First-principles data

r²SCAN+rVV10 run on C₁₈H₂₀N₂ (No. 14) finished: ⟨q_Bader⟩(C) = 0.09 e, ⟨q_Bader⟩(H) = 0.05 e, ⟨q_Bader⟩(N) = -1.26 e
r2SCAN run on MgPtIrO₆ (No. 163) finished: cohesive energy with SOC = 4.54 eV atom⁻¹
r²SCAN+rVV10 run on Hf₂ZrS₆ (No. 12) finished: zz component of the Hf electric-field-gradient tensor in its principal axis system = -1.32 ×10²¹ V/m², EFG asymmetry (Hf) = 0.27, unsigned quadrupole coupling constant (QCC) of Hf = 107 MHz, highest Hf NQR frequency = 22.8 MHz, zz component of the Zr electric-field-gradient tensor in its principal axis system = -0.65 ×10²¹ V/m², EFG asymmetry (Zr) = 0.26
r2SCAN run on TiP₂O₇ (No. 14) finished: avg. Bader vol. (Ti) = 6.7 Å³, avg. Bader vol. (P) = 2.8 Å³, avg. Bader vol. (O) = 16.0 Å³
r2SCAN run on LaZrCu₁₀ (No. 47) finished: occupation n_5d per La atom = 2.5, occupied La 5d band centre relative to E_F = -2.83 eV, occupation n_4f per La atom = 0.2, occupied La 4f band centre relative to E_F = -2.45 eV, occupation n_4d per Zr atom = 3.1, occupied Zr 4d band centre relative to E_F = -2.36 eV
r²SCAN+U run on NaFeTc₂O₈ (No. 12) finished: ΔE_f = -1.68 eV atom⁻¹
HSE06 run on Li₄FeSbO₆ (No. 5) finished: calculated minimum vertical gap between the valence and conduction bands = 3.85 eV, calculated band gap with SOC = 3.82 eV
r2SCAN run on HfNb2Ga (Cmcm) finished: stiffness coefficient c11 = 193 GPa, stiffness coefficient c12 = 99.7 GPa, stiffness coefficient c13 = 141 GPa, stiffness coefficient c22 = 274 GPa, stiffness coefficient c23 = 105 GPa, stiffness coefficient c33 = 204 GPa